Calculations on a pair made of yttrium replacing aluminum and magnesium replacing aluminum in wurtzite aluminum nitride (charge +1, spin 1, about C1 symmetry, nucleus: Al with 4 N at 1.86 to 1.90 Å, 3.31 Å from the atom with the most spin) with PBEsol on HSE06 geometries yield a ²⁷Al nuclear quadrupole coupling constant (NQCC) of 3.35 MHz and a spin-up minus spin-down electron count in the atom's Voronoi cell of -0.002 electrons.

With r²SCAN on HSE06 geometries, we obtain for a pair made of silicon replacing aluminum and carbon replacing oxygen in α-alumina (charge 0, spin 1/2, about C1 symmetry, nucleus: Al with 5 O at 1.87 to 2.05 Å and 1 C at 2.04 Å, 2.04 Å from the atom with the most spin) a ²⁷Al nuclear quadrupole coupling constant (NQCC) of -6.03 MHz and a spin-up minus spin-down electron count in the atom's Voronoi cell of 0.035 electrons.